First-principles data

| Compound | Space group | Case | Theory | Result |
|---|---|---|---|---|
| AlAu3Pd | C2/m | neutral antisite Pd on the Au sublattice (next to 4 Al, 8 Au and 1 Pd), 30-site supercell, all Δμ = 0 relative to the elemental phases | PET-OMAD-S (machine-learned potential) | formation energy E_f -0.7 eV |
| Au3Sb2 | P2_1/c | - | DFT (PBEsol) | DOS near EF (about ±0.4 eV) 0.359 states/eV per atom |